Simulation summary

CH$_{3}$* on Mo(321) at a CH$_{3}$ precoverage of 7.2 nm⁻², simulation cell of 1.11 nm² in the surface plane by RPBE//rev-vdW-DF2 (remark: the same calculation in rev-vdW-DF2 missed its lab check on clean surfaces; the search may have missed a lower arrangement of the layer) => E$_{ads}$ (negative if bound) -1.48 eV, adsorption energy relative to that on the clean surface (positive = destabilized) 0.86 eV
NO adsorbed on Ru(0001) precovered with 1.3 hfac per nm², 1.59 nm² cell, hfac: hexafluoroacetylacetonate by RPBE//rev-vdW-DF2 (remark: the same calculation in rev-vdW-DF2 missed its lab check on clean surfaces) => E$_{ads}$ (negative if bound) -2.21 eV